Simulation summary

Formula & Case & Method & Remark & Result \\
\hline
the gas-phase ion-pair formation e⁻ + Se(NH2)(NHtBu) → Se(NH2)⁻ + NHtBu⁺ (rearranged) + e⁻ & - & PBE0-D3(BJ)//ωB97X-D3(BJ) & not checked against measurements & thermochemical threshold energy at 0 K 5.79 eV \\
amorphous mixed oxide of indium, gallium and zinc in the atomic proportions 5:1:6 & 6 Ga atoms, defect-free, melt-quenched sample 7 & r2SCAN meta-GGA & such values missed their lab check; a learned potential made the glass & mean size of the quadrupole coupling C_Q of ⁷¹Ga (over all) 12.6 MHz \\